Q: What does PBEsol give for ScIn2N3 (P-3m1) (-0.75% biaxial strain in the (0001) plane)?
A: The E(ε) − E(0) is 1.987 meV atom⁻¹ and the ⟨σ_∥⟩ (tension positive) is -3.278 GPa.

Q: What does BEEF-vdW give for tetragonal Al2InP2Sb (I-4m2, No. 119) (under an applied pressure of 4 GPa)?
A: The cell volume per atom is 24.3 Å3/atom.

Q: What does PBEsol give for trigonal Be4CdHgS6 (P3m1, No. 156) (remark: without LO-TO splitting)?
A: The highest-frequency Γ mode without LO–TO splitting is 641 cm-1.

Task: estimate the r²SCAN result for tetragonal AgFeO4 (I-4, No. 82).
Answer: magnetic moment per atom 0.18 μ_B/atom

Task: estimate the r²SCAN result for tetragonal Al4PdPt (P4/mmm, No. 123).
Answer: VRH shear modulus G 36.54 GPa, Young's modulus (Voigt–Reuss–Hill average) 100.4 GPa, Γ-point frequency of the computational cell's topmost phonon branch 322.2 cm-1, E_mix (ref. PdAl2 and PtAl2, both Fm-3m) 2.020 meV atom⁻¹, Poisson's ratio ν_H in the Hill approximation 0.373 and v_L (polycrystal) 5.226 km/s

Task: estimate the r²SCAN result for CsSr2SbO (P4/mmm) (remark: doubtful: the gap is so narrow that the bands may be inverted).
Answer: directionally averaged hole effective mass (harmonic mean) 0.240 m₀

Task: estimate the MACE-MPA-0 (machine-learned potential) result for monoclinic PbSSeSn (C2/m, No. 12).
Answer: Debye temperature Θ_D from the average sound velocity 198.5 K

Q: What does HSE06 give for tetragonal Mo2NiTi3 (P4/mmm, No. 123)?
A: The K_0 is 178 GPa.

Task: estimate the HSE03+SOC result for orthorhombic Mo2Te8TiW (Pmm2, No. 25) (under an applied pressure of 2 GPa).
Answer: computed energy gap 0.00 eV

Task: estimate the SevenNet-0 (machine-learned potential) result for hexagonal N3YZn3 (P63/mmc, No. 194).
Answer: lowest ω_opt(Γ) (< 0 if imaginary) 50.37 cm-1

Task: estimate the HSE06 result for LaCu2GaGe (I4mm) (on the lattice of LaRh2GaGe).
Answer: computed energy gap 0.00 eV

Q: What does PBEsol give for cubic CoNi7 (Fm-3m, No. 225)?
A: The lowest ω_opt(Γ) (< 0 if imaginary) is 148.5 cm-1.